Simulation summary

Within r2SCAN on HSE06 geometries, Ca on Al's site next to interstitial H in alpha-Al2O3 [R-3c] (charge +2, spin 1, about C1 symmetry, nucleus: Al with 6 O at 1.80 to 2.19 Å, 2.19 Å from the atom with the most spin) (remark: the isotropic part lacks core polarization) is found to have a ²⁷Al Fermi contact coupling A_iso of -9.01 MHz and a ²⁷Al anisotropic hyperfine constant b (A∥ = a + 2b) of 0.15 MHz. A Cr-for-Al substitution in w-AlN (charge -1, spin 2, about C3v symmetry, nucleus: Al with 4 N at 1.83 to 1.91 Å, 3.12 Å from the atom with the most spin, mean of 6 alike) was studied in HSE06 hybrid DFT (remark: the isotropic part lacks core polarization), where its ²⁷Al Fermi contact coupling A_iso equals 4.05 MHz and its ²⁷Al anisotropic hyperfine constant b (A∥ = a + 2b) equals 0.56 MHz. Within r2SCAN on HSE06 geometries, an Al-for-Si substitution complexed with a F-for-O substitution in hafnon (HfSiO4) (charge +1, spin 1/2, about C1 symmetry, nucleus: Al with 3 O at 1.68 to 1.79 Å and 1 F at 1.73 Å, part of the defect, 1.79 Å from the atom with the most spin) (remark: the isotropic part lacks core polarization) is found to have a ²⁷Al Fermi contact coupling A_iso of -22.5 MHz and a ²⁷Al anisotropic hyperfine constant b (A∥ = a + 2b) of 1.04 MHz. An Al-for-Zr substitution complexed with an Al-for-Zr substitution in monoclinic ZrO2 (charge -1, spin 1/2, about C1 symmetry, nucleus: Al with 6 O at 1.88 to 2.01 Å, part of the defect, 1.92 Å from the atom with the most spin) was studied in r2SCAN on HSE06 geometries (remark: this charge is never the stable one; the isotropic part lacks core polarization), where its ²⁷Al Fermi contact coupling A_iso equals -20.3 MHz and its ²⁷Al anisotropic hyperfine constant b (A∥ = a + 2b) equals 0.88 MHz.